First-principles data

r2SCAN run on Y4.5In1.5WO12 in R-3, random mixed crystal finished: formation energy per atom = -3.20 eV atom⁻¹
HSE06 run on Ca2 O4 Ti1 in Pnma, missing O atom (v_O), site 4c at 0.05 0.25 0.72 (remark: further charges may be stable) finished: trap level Et − Ev (+2/+1) = 2.96 eV, trap depth Ec − Et (+2/+1) = 2.87 eV, trap level Et − Ev (+1/0) = 3.69 eV, trap depth Ec − Et (+1/0) = 2.14 eV
r2SCAN with HSE06 band edges run on monoclinic lanthanum orthovanadate, Zr-on-La substitution (Zr_La) (remark: further charges may be stable) finished: free-to-bound emission linewidth at room temperature (hole capture in charge state 0) = 0.71 eV
r2SCAN run on ullmannite-type IrSbSe in P213, hole self-trapping (remark: no self-trapped carrier was found) finished: EST = 0.00 eV